{"compound": "monoclinic (P21/c) Hf0.5Zr0.5O2 with Gd on 6.25% and Ti on 3.12% of cation sites and compensating vacancies on 1.56% of O sites", "system": "0 GPa, Zr15Hf14Gd2TiO63 quasirandom supercell, single configuration", "method": "r2SCAN+rVV10", "mean Z* of Gd [e]": 4.01, "mean Z* of Hf [e]": 5.16, "mean Z* of Zr [e]": 5.26, "mean Z* of Ti [e]": 4.68, "mean Z* of O [e]": -2.60}